First-principles data

According to DFT (r2SCAN), Nb4GeC2 (#63) has an abs. cross section per particle volume (small sphere in water, 400–700 nm) of 14 μm²/μm³ and an abs. cross section per particle volume (small sphere in water, 700–1350 nm) of 4.1 μm²/μm³.
According to DFT (r2SCAN), Ba2Pd2Ge (#43) has an abs. cross section per particle volume (small sphere in water, 400–700 nm) of 21 μm²/μm³ and an abs. cross section per particle volume (small sphere in water, 700–1350 nm) of 4.1 μm²/μm³.